Simulation summary

Compound, Space group, Method, Result
Au1 Fe2 Zr5, "I4/mcm, #140", r2SCAN, Fe spin moment magnitude (with SOC) 2.03 μ_B
Sc3ZrSn2N2, P3m1, r2SCAN, ρλ along the worst axis 50.4 ×10⁻¹⁶ Ω m²